Task: estimate the HSE06 on r2SCAN geometries result for an O atom (bonded to 3 In and 1 Ga; 3.42 Å from the defect) at an O vacancy holding one H (charge +1; as H on metal; the missing O was bonded to 2 In, 1 Ga and 1 Zn; nearest metals In at 2.1 Å, Zn at 2.2 Å, Ga at 2.2 Å, In at 2.8 Å and Ga at 3.3 Å) in amorphous InGaZnO4 quenched at 3 K/ps (remark: such values missed their lab check; a learned potential made the glass; includes a lasting rearrangement of the glass).
Answer: NQCC C_Q for ¹⁷O -2.76 MHz